Task: estimate the r2SCAN with spin–orbit coupling result for free carriers (electrons) in cubic K2Sn2O3.
Answer: highest power factor over relaxation time (300 K) 11 ×10¹⁰ W/(m K² s), highest power factor over relaxation time (600 K) 34 ×10¹⁰ W/(m K² s) and highest power factor over relaxation time (900 K) 56 ×10¹⁰ W/(m K² s)